First-principles data

Task: estimate the r2SCAN result for an H atom (neighbours Zn at 1.72 Å (which has 3 O), Zn at 1.73 Å (3 O); nearest O at 2.54 and 2.77 Å) at an O vacancy holding one H (charge 0; as H on metal; the missing O was bonded to 1 In, 1 Ga and 2 Zn; nearest metals Ga at 1.8 Å, Zn at 1.9 Å, Zn at 2.2 Å, In at 2.4 Å and Zn at 3.4 Å) in a-InGaZnO₄ (cooling rate 270 K/ps) (remark: a learned potential made the glass; it may ionize in a larger cell; this form is never the stable one in HSE06).
Answer: l = 0 component of the spin population in the atom's PAW augmentation sphere 0.027 electrons